When Bi3Pd12Sc (space group P4/mmm) is calculated with r2SCAN meta-GGA, the real part ε1 of the complex permittivity for 633 nm light is -1.0 and the imaginary dielectric function ε2(633 nm) is 35. When GdB4 (space group P4/mbm) is calculated with r2SCAN meta-GGA, the principal component of the electric field gradient at the gadolinium site is -4.89 ×10²¹ V/m², the EFG asymmetry parameter η at the Gd site is 0.94, the Gd quadrupolar coupling constant CQ (absolute value) is 150 MHz and the max. NQR freq. (Gd) is 85.3 MHz.